{"compound": "Rh(hfac)(CO)2/Zn(C2H5)2 thermal ALD process for Rh on Rh(111)", "system": "doses: 10 Pa for 2 s then 100 Pa for 10 s, with 5 s purges, hfac: hexafluoroacetylacetonate", "method": "a mean-field microkinetic model on optB88-vdW//rev-vdW-DF2 (worse than guessing on published processes)", "remark": "this model missed its lab check; the model has no sink for the precursor's carbon, so any that stays limits growth; saturation is unsure, as dense layers rebuild the surface; self-limited growth, with solid C favoured", "net areal density of Rh atoms added per cycle at 300 °C [atoms/nm²]": 1.9}
{"compound": "thermal atomic layer deposition of RhSi on Si-terminated MnP-type RhSi(011) (b < a < c) using Rh(acac)3 followed by Si2H6", "system": "doses: 10 Pa for 2 s then 100 Pa for 10 s, with 5 s purges, acac: acetylacetonate", "method": "a mean-field microkinetic model on optB88-vdW//rev-vdW-DF2 (worse than guessing on published processes)", "remark": "this model missed its lab check; growth from the precursor alone may be false; the model has no sink for the precursor's carbon, so any that stays limits growth; no growth of RhSi, with solid SiO2 favoured; that may be false, as this functional puts deposition too far uphill; not yet steady", "net areal density of Rh atoms added per cycle at 300 °C [atoms/nm²]": 0.00, "net areal density of Si atoms added per cycle at 300 °C [atoms/nm²]": 0.0063}